Calculations on hexagonal BiAu2Ni3 (space group P-6m2, no. 187) with HSE06 yield a calculated band gap of 0.0 eV.

Calculations on SrIn4 (space group I4/mmm) (on the lattice of KIn4) with BEEF-vdW yield a calculated band gap of 0.0 eV.

Calculations on Cu2ZnSnSeTe3 (space group Cm) (+3% biaxial strain in the (001) plane) with PBEsol yield a calculated band gap of 0.0 eV.

Calculations on monoclinic TaGaSr2O6 (space group C2/m, no. 12) with DD-r2SCANH+SOC yield a calculated band gap of 6.7 eV.

Calculations on tetragonal PtBa2H4 (space group I4/mmm, no. 139) with BEEF-vdW yield a calculated band gap of 1.9 eV.

With HSE06, we obtain for orthorhombic MgCa4Te5 (space group Immm, no. 71) a calculated band gap of 2.4 eV.

With PBEsol+U, we obtain for orthorhombic Zn2CdMg2Se5 (space group Imm2, no. 44) a calculated band gap of 1.5 eV.

Calculations on Cd2TaAlB8 (space group P6/mmm) with HSE06 yield a calculated band gap of 0.0 eV.